First-principles data

Q: What does r2SCAN give for cubic LiCu (Fd-3m, cubic)?
A: The bulk modulus is 61 GPa.

Task: estimate the r2SCAN result for BaZnBe2O4 (P-62c).
Answer: bulk modulus 130 GPa

Q: What does r2SCAN give for orthorhombic Nd3SbO7 (Cmcm, orthorhombic)?
A: The bulk modulus is 142 GPa.

Task: estimate the r2SCAN+rVV10 result for monoclinic Cu2HgSnSe3S (Cm, monoclinic).
Answer: bulk modulus 66 GPa